substitutional Ta on a top-layer Si site of the Mo/Si-terminated tetragonal MoSi2(110) surface
functional: BEEF-vdW on rescaled rev-vdW-DF2 geometries
remark: the same calculation in rev-vdW-DF2 missed its lab check on pure metals
substitution energy (Ta taken from solid Ta, Si returned to solid Si): 0.49 eV
segregation energy (from the like site 4.5 Å deep, negative if this site is favored): -1.71 eV

S-substituted NiAl(100) (Al-terminated, one Al → S, site depth 2.9 Å)
functional: RPBE on rescaled rev-vdW-DF2 geometries
remark: the same calculation in rev-vdW-DF2 missed its lab check on pure metals; the clean slab may be magnetic; run without spin, though it may be magnetic
substitution energy (S taken from gaseous H2S minus H2, Al returned to solid Al): 2.37 eV

single Zr_Ru defect on a site 3.9 Å under the stepped (10-15) surface of Ru
functional: r²SCAN+rVV10 on rescaled rev-vdW-DF2 geometries
remark: the same calculation in rev-vdW-DF2 missed its lab check on pure metals
substitution energy (Zr taken from solid Zr, Ru returned to solid Ru): -0.66 eV

one iodine atom incorporated substitutionally on the silicon sublattice of TiSi2 (C54 phase) 0.5 Å below the Si/Ti-terminated (131) surface, off-site relaxation of I, indices for a cell with a < b < c
functional: RPBE on rescaled rev-vdW-DF2 geometries
remark: the same calculation in rev-vdW-DF2 missed its lab check on pure metals; metastable, as the impurity lies lower away from the site
substitution energy (I taken from gaseous HI minus ½ H2, Si returned to solid Si): 0.32 eV
segregation energy (from the like site 4.6 Å deep, negative if this site is favored): -2.48 eV